First-principles data

## TiPt₆Al [No. 123]
r2SCAN results
⟨V_Bader⟩(Ti): 8.7 Å³
⟨V_Bader⟩(Pt): 17.5 Å³
⟨V_Bader⟩(Al): 5.4 Å³